Simulation summary

Crystal  Symmetry  System  Theory  Remark  Isotropic hyperfine coupling A$_{iso}$ of the ⁷³Ge nucleus [MHz]  ⁷³Ge axial hyperfine parameter b (defined by A∥ = a + 2b) [MHz]
diamond-cubic Ge  Fd-3m  N on Ge's site next to Si on Ge's site, at the measured lattice, charge 0, spin 1/2, about Cs symmetry, nucleus: Ge with 3 Ge at 2.44 to 2.45 Å, with the most spin  DD-PBE0 on HSE06 geometries  the isotropic part lacks core polarization  -120  -19.3
rutile germanium dioxide  P4$_{2}$/mnm, no. 136  Si-on-Ge substitution complexed with a N-on-O substitution ($\mathrm{Si_{Ge}}$–$\mathrm{N_{O}}$), charge 0, spin 1/2, about C2v symmetry, nucleus: Ge with 5 O at 1.88 to 1.92 Å and 1 N at 1.93 Å, 1.93 Å from the atom with the most spin, mean of 2 alike  HSE06  the isotropic part lacks core polarization  20.4  0.53
diamond (carbon)  -  substitutional Mg impurity complexed with a substitutional Ge impurity ($\mathrm{Mg_{C}}$–$\mathrm{Ge_{C}}$), charge +1, spin 1/2, about Cs symmetry, nucleus: Ge with 4 C at 1.85 to 2.35 Å and 1 Mg at 2.25 Å, part of the defect, 2.45 Å from the atom with the most spin  PBEsol on HSE06 geometries  the isotropic part lacks core polarization  9.27  0.72
zinc-blende SiGe  -  interstitial Mn ($\mathrm{Mn_{i}}$), an ordered alloy, charge 0, spin 3/2, about C3v symmetry, nucleus: Ge with 4 Si at 2.38 to 2.40 Å, 4.9 Å from the atom with the most spin  r2SCAN on HSE06 geometries  the ground state is unsure; the isotropic part lacks core polarization  -4.33  -0.53
monoclinic zirconia  P2$_{1}$/c, no. 14  Ti-on-Zr substitution complexed with a Ge-on-Zr substitution ($\mathrm{Ti_{Zr}}$–$\mathrm{Ge_{Zr}}$), charge +1, spin 1/2, about C1 symmetry, nucleus: Ge with 5 O at 1.86 to 1.97 Å, part of the defect, 2.82 Å from the atom with the most spin  r2SCAN on HSE06 geometries  a lower, rearranged state exists; the isotropic part lacks core polarization  4.87  0.17
hexagonal lanthanum oxide  P$\bar{3}$m1, no. 164  Ge-on-La substitution complexed with a Ge-on-La substitution ($\mathrm{Ge_{La}}$–$\mathrm{Ge_{La}}$), charge -1, spin 1/2, about C1 symmetry, nucleus: Ge with 3 O at 1.78 to 1.82 Å, part of the defect and with the most spin  DD-PBE0 on HSE06 geometries  this charge is never the stable one; the isotropic part lacks core polarization  -508  -19.5